Calculated properties

## monoclinic FFeO$_{4}$S in C2/c, for T = 600 K
r2SCAN+U results
frequency below which heat is carried in 100 nm grains (50%): 84 cm-1
frequency below which heat is carried in 100 nm grains (90%): 338 cm-1

## rhombohedral AlLaO$_{3}$ in R$\bar{3}$c, vacancy–nitrogen defect pair ($\mathrm{V_{O}}$–$\mathrm{N_{O}}$)
DFT-HSE06 results
remark: N_O–v_O(+6) may not be converged; N_O–v_O(+5) may not be converged
transition level above valence band (+6/+5): 0.48 eV
transition level below conduction band (+6/+5): 4.98 eV

## tetragonal Fe$_{4}$Si$_{3}$Ti in P4/mmm
HSE06 + SOC results
undoped conductivity over relaxation time (a, 600 K): 0.00056 ×10¹⁸ per Ω m s
undoped conductivity over relaxation time (a, 900 K): 0.042 ×10¹⁸ per Ω m s
undoped conductivity over relaxation time (c, 600 K): 0.00014 ×10¹⁸ per Ω m s
undoped conductivity over relaxation time (c, 900 K): 0.0095 ×10¹⁸ per Ω m s

## BaSiO3 in P212121, Fe on Si's site, in the growth that favours it most
r2SCAN with HSE06 band edges results
formation energy with Fermi level at valence band top (charge +2): -1.02 eV
formation energy with Fermi level at valence band top (charge +1): -0.41 eV
formation energy with Fermi level at valence band top (charge 0): 1.11 eV

## monoclinic BaGa$_{2}$O$_{8}$Si$_{2}$ in C2/c, hydrogen interstitial, Δμ at the growth limit of lowest defect ΔH$_{f}$
r2SCAN with HSE06 band edges results
formation energy with Fermi level at valence band top (charge 0): 2.19 eV

## triclinic FeLaO$_{4}$ in P$\bar{1}$
r2SCAN + SOC results
magnetic anisotropy constant: 0.65 MJ/m³
magnetic anisotropy energy: 0.32 meV per magnetic atom

## orthorhombic CrNi$_{5}$Pt$_{2}$ in Pbam
DFT-r2SCAN results
sizes of spin moments (with spin-orbit coupling, Cr): 2.79 μB
sizes of spin moments (with spin-orbit coupling, Pt): 0.23 μB
net spin moment (with spin-orbit coupling): 3.82 μB per formula unit

## trigonal AgF$_{6}$RbRh in P312
r2SCAN shifted to the HSE06 gap results
refractive index at 589 nm: 1.34

## tetragonal Fe$_{6}$SiV in P4/mmm
DFT-r2SCAN results
bulk over shear modulus: 1.89

## Sr3O(CO4) in I4/mcm, S on O's site, site 16l at 0.12 0.62 0.33
r2SCAN with HSE06 band edges results
transition level above valence band (+3/+2): 0.62 eV

## monoclinic S$_{4}$VZr in C2/m
r2SCAN+rVV10 results
elastic constant (C46): -10.7 GPa

## SnV2O6 in P-31m
DFT-HSE06 results
calculated band gap: 1.93 eV